Formula; Space group; Functional; Result
Ti3ON; R3c, rhombohedral; r2SCAN; "average Bader charge of Ti 1.13 e; average Bader charge of O -1.47 e; average Bader charge of N -1.93 e"
TlPbIrO4; Imma, orthorhombic; r2SCAN; "average Bader charge of Tl 0.76 e; average Bader charge of Pb 1.56 e; average Bader charge of Ir 1.78 e; average Bader charge of O -1.02 e"